DFT results

With r2SCAN molecular dynamics, we obtain for one impact of a neutral 5 eV Cl atom on Si(100)-(2×1), with one F on each dimer atom (incident along the normal, on a line that passes 1.31 Å from Si 2.5 Å below the top and 0.63 Å from Si 3.9 Å below the top, slab at 0 K, depths below the host's highest atom, negative above it) (remark: the total energy wasn't well conserved; one trajectory, not a mean) a projectile kinetic energy at 1.3 fs of 5.12 eV, a projectile kinetic energy at 13.2 fs of 5.08 eV, a projectile kinetic energy at 25.3 fs of 4.91 eV, a projectile kinetic energy at 37.6 fs of 4.71 eV, a projectile kinetic energy at 50.1 fs of 4.75 eV and a projectile kinetic energy at 62.2 fs of 5.35 eV.
With r2SCAN molecular dynamics, we obtain for one impact of a neutral 14.3 eV Xe atom on pristine platinum (111) surface (θi = 45° from the normal, impact parameters b1 = 0.44 Å and b2 = 1.89 Å (both top-layer Pt), Ts = 0 K, depth = 0 at the topmost host atom, negative above) (remark: one trajectory, not a mean) a projectile kinetic energy at 91.1 fs of 6.06 eV, a projectile kinetic energy at 95.2 fs of 4.51 eV, a projectile kinetic energy at 142.1 fs of 5.38 eV, a projectile kinetic energy at 165.1 fs of 5.49 eV, a projectile kinetic energy at 188 fs of 5.49 eV and a projectile kinetic energy at 233.9 fs of 5.42 eV.
With r2SCAN molecular dynamics, we obtain for one impact of a neutral 15 eV He atom on bare W(100) (incident along the normal, on a line that passes 0.90 Å from W at the top and 1.31 Å from W 1.5 Å below the top, slab at 0 K, depths below the host's highest atom, negative above it) (remark: one trajectory, not a mean) a projectile kinetic energy at 0.5 fs of 14.96 eV, a projectile kinetic energy at 2.9 fs of 14.86 eV, a projectile kinetic energy at 5.3 fs of 14.62 eV, a projectile kinetic energy at 7.8 fs of 13.64 eV, a projectile kinetic energy at 10.6 fs of 6.81 eV and a projectile kinetic energy at 11.2 fs of 6.06 eV.